Within r2SCAN+rVV10, the reaction Ru(chd)(CO)3 → Ru(chd)(CO)3* (between the inhibitors; Ru(chd)(CO)3 = tricarbonyl(1,3-cyclohexadiene)ruthenium) at a full inhibitor layer of 3-hexyne (bound by hexyne → C6H9* + ½ H2; 3.2 per nm²), less one molecule per cell, on bare Ru(0001) (1.57 nm² cell) (remark: not checked against measurements; other bonds change too; the inhibitors move aside, over an unknown barrier) is found to have a reaction energy (from the separated reactants to the adsorbed products) of -2.70 eV.
Within optB88-vdW//rev-vdW-DF2, the reaction TiHF3* + H* → TiF3* + H2* on Al-terminated γ-TiAl(110) (remark: this method puts whole depositions too far uphill) is found to have a reaction energy (each species adsorbed separately) of 1.17 eV.
Within optB88-vdW//rev-vdW-DF2, the reaction CH3NC* + O* → CH2NC* + OH* on Mo(111) (remark: not checked against measurements) is found to have a reaction energy (each species adsorbed separately) of 0.57 eV.
the reaction CH3CH2C(O)CHCHCHCH* → CH3CHC(O)CHCHCHCH* + H* on Ir(111) was studied in optB88-vdW//rev-vdW-DF2 (remark: not checked against measurements), where its reaction energy (each species adsorbed separately) equals -0.34 eV.
the dissociation of adsorbed C2H5 into adsorbed C2H4 and adsorbed H on the Si-terminated (021) surface of C49-TiSi2 (indexed with a < c < b) was studied in rev-vdW-DF2 (remark: not checked against measurements), where its reaction energy (each species adsorbed separately) equals 0.37 eV.
Within rev-vdW-DF2//r2SCAN+rVV10, the reaction O-H* + HfCl4 → O-HfCl3* + HCl on a-Ta2O5 with a surface OH coverage of 4.7 per nm² (1.27 nm² cell) (remark: not checked against measurements; one patch of a glass that a learned potential made; the slab has a lower form) is found to have a reaction energy (from the separated reactants to the adsorbed products) of -1.53 eV.
Within r2SCAN+rVV10//rev-vdW-DF2, Al(CH3)F* → Al(CH3)* + F* on Rh(211) (remark: this method puts whole depositions too far uphill; the slab's lower magnetic state isn't used) is found to have a reaction energy (each species adsorbed separately) of 0.33 eV.
The reaction H* + H* → H2(g) (recombinative desorption) at the two atoms of one dimer (Si-H and Ge-H) on H-terminated Si0.75Ge0.25(001)-(2×1) at the in-plane lattice parameter of Si (−1.0% strain) (2.36 nm² cell) was studied in ωB97M-V//r2SCAN+rVV10 with a CCSD(T) cluster correction (remark: not checked against measurements; one random arrangement of the alloy; other bonds change too; the surface rearranged as it relaxed), where its reaction energy (to the separated products) equals 1.88 eV, its reaction energy (to the adsorbed products, before desorption) equals 1.82 eV and its desorption energy of the gaseous product equals 0.06 eV.
the elementary step CFCCHC(CF2)O* + * → CF2CCHCCF* + O* on θ-CuAl2(001) with Al termination was studied in RPBE//rev-vdW-DF2 (remark: not checked against measurements), where its reaction energy (each species adsorbed separately) equals -1.14 eV.
The reaction [C2H3O2]* + WF6 → F* + [C2H3O2]WF5* at a full inhibitor layer of acetic acid (bound by AcOH → C2H3O2* + ½ H2; 5.6 per nm²), less one molecule per cell, on bare TiN(100) (1.78 nm² cell) was studied in rev-vdW-DF2//r2SCAN+rVV10 (remark: not checked against measurements; other bonds change too), where its reaction energy (from the separated reactants to the adsorbed products) equals -0.53 eV.
loss of one H atom from adsorbed SiHF3 to the surface, forming SiF3* and H*, on Si-terminated NiSi2(111) was studied in RPBE//rev-vdW-DF2 (remark: not checked against measurements), where its reaction energy (each species adsorbed separately) equals -0.43 eV.
Within rev-vdW-DF2//r2SCAN+rVV10, the reaction N-H* + HfCp2Cl2 → N-Hf(C5H5)2Cl* + HCl (HfCp2Cl2 = dichlorobis(cyclopentadienyl)hafnium) on non-crystalline Si3N4 with 4.3 surface NH2 and 4.3 surface NH per square nanometer (1.16 nm² cell) (remark: not checked against measurements; its edge-sharing tetrahedra may be unusually reactive; one patch of a glass that a learned potential made; the adsorbed by-product has given its proton to another atom; the slab has a lower form) is found to have a reaction energy (from the separated reactants to the adsorbed products) of -0.74 eV and a desorption energy of the gaseous product of 1.27 eV.
The reaction O-H* + Ru(EtCp)2 → O-Ru(EtCp)* + EtCpH (Ru(EtCp)2 = bis(ethylcyclopentadienyl)ruthenium) at a full inhibitor layer of trimethoxy(propyl)silane (bound by Si(nPr)(OMe)3 + H* → SiC5H13O2* + CH4O; 2.5 per nm²), less one molecule per cell, on a-HfO2 with a surface OH coverage of 6.7 per nm² (1.19 nm² cell) was studied in optB88-vdW//r2SCAN+rVV10 (remark: not checked against measurements; a surface atom is drawn up, over an unknown barrier; one patch of a glass that a learned potential made), where its reaction energy (from the separated reactants to the adsorbed products) equals 1.11 eV.
The reaction SiH2Cl* → SiH2* + Cl* (decomposition of an adsorbed fragment; the group's Cl moves to a surface Si atom that is three or more bonds from its site, and its Si atom bonds to a surface Si atom that is two bonds from its site) at the two atoms of one dimer (Si-SiH2Cl and Si-Cl) on otherwise clean silicon (001)-(2×1) surface (2.36 nm² cell) was studied in rev-vdW-DF2//r2SCAN+rVV10 (remark: not checked against measurements; a state with two lone dangling bonds may have a lower, spin-polarized form), where its reaction energy equals -0.35 eV.
Within PBE0-D3(BJ) on r2SCAN+rVV10 geometries, the reaction Al-N + HCl → Al-Cl + H-N of one molecule with one Al-N bond in AlN in the amorphous state (at one 1.92 Å bond picked as typical, with the attacked Al bonded to 4 N, and the leaving N to 4 Al at angles of 102°, 106° and 124° to the bond) (remark: the same calculation in r2SCAN+rVV10 missed its lab check on reaction energies; a learned potential made the glass; other bonds change too; the search is unsure in glasses with a metal; the molecule falls apart with no barrier) is found to have a reaction energy (from the free gas and the empty glass, negative if favourable) of 1.85 eV.
Within r2SCAN+rVV10//rev-vdW-DF2, the CH2C(CH)O* fragmentation step giving CHCO* + CH2* on an Cu(111) slab (remark: not checked against measurements) is found to have a reaction energy (each species adsorbed separately) of 0.57 eV.
Within rev-vdW-DF2, the reaction Rh(Me-amd)(CO)2* → Rh(CO)2* + Me-amd* on Si-terminated MnP-type RhSi(011) (axes b < a < c) (Me-amd: N,N'-dimethylacetamidinate) (remark: this method puts whole depositions too far uphill) is found to have a reaction energy (each species adsorbed separately) of -0.69 eV.
the reaction SiBr2(CH3)2* → SiBr(CH3)2* + Br* on W(110) was studied in r2SCAN+rVV10//rev-vdW-DF2 (remark: not checked against measurements), where its reaction energy (each species adsorbed separately) equals 0.12 eV.
Within optB88-vdW//r2SCAN+rVV10, the reaction butanal → butanal* (bound by its C and its O) on amorphous WO3 with 4.1 OH per nm² (a model of tungsten's native oxide) (1.46 nm² cell) (remark: not checked against measurements; one patch of a glass that a learned potential made) is found to have a reaction energy (from the separated reactants to the adsorbed products) of -0.66 eV.
Within RPBE//r2SCAN+rVV10, the reaction SiH2Cl* → SiHCl* + H* (decomposition of an adsorbed fragment; the group's H moves to a surface Ge atom that is three or more bonds from its site, and its Si atom bonds to a surface Ge atom that is three or more bonds from its site) at the two atoms of one dimer (Ge-SiH2Cl and Ge-Cl) on Ge-terminated Si(001)-(2×1), clean apart from the reaction site, with Ge as the top atomic layer (2.36 nm² cell) (remark: not checked against measurements; a state with two lone dangling bonds may have a lower, spin-polarized form; other bonds change too) is found to have a reaction energy of 1.55 eV.
The reaction SiH2Cl* → SiH2* + Cl* (decomposition of an adsorbed fragment; the group's Cl moves to a surface Si atom that is three or more bonds from its site, and its Si atom bonds to a surface Si atom that is two bonds from its site) at the two atoms of one dimer (Si-SiH2Cl and Si-Cl) on otherwise clean Si(001)-2×1 with one P atom in the nearest like top site not bonded to the site (2.36 nm² cell) was studied in HSE06-D3(BJ)//r2SCAN+rVV10 (remark: not checked against measurements; a state with two lone dangling bonds may have a lower, spin-polarized form; its electronic state is in doubt), where its reaction energy equals -0.61 eV.
Within r2SCAN+rVV10//rev-vdW-DF2, CH3NH2* → CH3* + NH2* on Si-terminated tetragonal MoSi2(112) (remark: not checked against measurements) is found to have a reaction energy (each species adsorbed separately) of -1.30 eV.
Within rev-vdW-DF2, the reaction CH3C* → CH3* + C* on Si-terminated ZrSi2(021) (axes c < a < b) (remark: not checked against measurements) is found to have a reaction energy (each species adsorbed separately) of -0.48 eV.
Within rev-vdW-DF2 on r2SCAN+rVV10 geometries, the reaction Si-CH3 + H2 → Si-H + CH4 of one molecule with one Si-CH3 bond in Si27C18O45H54 model of porous organosilicate glass (SiCOH) with two methyls for every three silicon atoms (at one 1.84 Å bond picked as typical, with the attacked Si bonded to 3 O and 1 C, and the leaving C to 3 H and 1 Si at angles of 111°, 111° and 112° to the bond) (remark: the same calculation in r2SCAN+rVV10 missed its lab check on reaction energies; the glass is a bond-switching model) is found to have a reaction energy (from the free gas and the empty glass, with the by-product removed to the gas, negative if favourable) of 0.00 eV.
the surface reaction SiI3OC(CH3)(CHC(CH3)(O))(ads) → acac(ads) + SiI3(ads) on CoSi2(111) with Si termination (acac: acetylacetonate) was studied in optB88-vdW//rev-vdW-DF2 (remark: not checked against measurements; a lower, chelated state may have been missed), where its reaction energy (each species adsorbed separately) equals -0.62 eV.
the reaction CH2CCHC* → CH2CCC* + H* on Ni/Si-terminated NiSi(111) was studied in r2SCAN+rVV10//rev-vdW-DF2 (remark: not checked against measurements), where its reaction energy (each species adsorbed separately) equals -0.38 eV.
the elementary step C2H2* → 2CH* on the Pt(111) surface was studied in r2SCAN+rVV10//rev-vdW-DF2 (remark: not checked against measurements), where its reaction energy (each species adsorbed separately) equals -0.79 eV.
Within rev-vdW-DF2//r2SCAN+rVV10, the reaction O-H* + MoOCl4 → O-MoCl4(OH)* on α-cristobalite SiO2(101) with 4.9 Q³ silanols per nm² (1.63 nm² cell) (remark: not checked against measurements) is found to have a reaction energy (from the separated reactants to the adsorbed products) of -0.30 eV.
Within r2SCAN+rVV10, the reaction [C5H7O2]* + WCl5 → Cl* + [C5H7O2]WCl4* at a full inhibitor layer of acetylacetone (enol) (bound by Hacac + OH* → C5H7O2* + H2O; 3.6 per nm²), less one molecule per cell, on a-Al2O3 with a surface OH coverage of 7.2 per nm² (1.11 nm² cell) (remark: not checked against measurements; a surface atom is drawn up, over an unknown barrier; includes a rearrangement of the surface; one patch of a glass that a learned potential made; the slab has a lower form) is found to have a reaction energy (from the separated reactants to the adsorbed products) of -1.39 eV.
the reaction Ti(CH3CH(CH3)O)(CH3C(CH3)O)* → Ti(CH3CH(CH3)O)* + CH3C(CH3)O* on Al-terminated Al3Ti(110) was studied in RPBE//rev-vdW-DF2 (remark: this method puts whole depositions too far uphill; the program warned about an electronic state), where its reaction energy (each species adsorbed separately) equals 0.85 eV.
the reaction CH2NCH2* → CH2N* + CH2* on Si-terminated tetragonal WSi2(112) was studied in r2SCAN+rVV10//rev-vdW-DF2 (remark: not checked against measurements; the surface itself rearranges), where its reaction energy (each species adsorbed separately) equals -0.12 eV.
Within optB88-vdW//r2SCAN+rVV10, the reaction O-H* + Hf(MeCp)2Me(OMe) → O-Hf(MeCp)2Me* + MeOH (Hf(MeCp)2Me(OMe) = methoxo(methyl)bis(methylcyclopentadienyl)hafnium) on Cu2O(100) with 5.6 bridging OH per nm² (a model of copper's native oxide) (1.43 nm² cell) (remark: not checked against measurements) is found to have a reaction energy (from the separated reactants to the adsorbed products) of -0.83 eV, a reaction energy (from the separated reactants to the separated products) of -0.45 eV and a desorption energy of the gaseous product of 0.38 eV.